Calculated properties

HfSnO4 (space group Cmmm), (010) surface, 3.4 Å film | PBEsol | work function: 5.94 eV
AlSb, (110)-oriented surface, 15.2 Å film | PBEsol | mean distance to the nearest neighbour: 2.660 Å | distance between the film's outermost nuclei: 13.62 Å | shortest distance between two atoms: 2.640 Å